Calculated properties

| compound | space group | functional | result |
|---|---|---|---|
| Sn<sub>3</sub>Ge<sub>3</sub>N<sub>8</sub> | C2 | PBE | volume 13.4 Å3/atom |
| Ru<sub>4</sub>GeSi<sub>3</sub> | R3 | PBEsol | calculated bandgap 0.19 eV |